Simulation summary

We ran HSE06 on r2SCAN geometries on an In atom (bonded to 6 O; to 5 O without the defect; 2.66 Å from the defect) at interstitial H (charge +1; as a hydroxyl; nearest metals Zn at 2.3 Å, In at 2.7 Å, In at 2.7 Å, In at 2.8 Å and Zn at 3.0 Å) in amorphous InGaZnO<sub>4</sub> quenched at 3 K/ps (remark: such values missed their lab check, which had only other elements; a learned potential made the glass) and found that its indium-115 quadrupolar coupling C_Q is 180 MHz.